crystal, symmetry, functional, bulk modulus K [GPa]
SrY3(BO3)4, R32, r²SCAN, 115
Ti3Ir5, Cmmm, r²SCAN, 276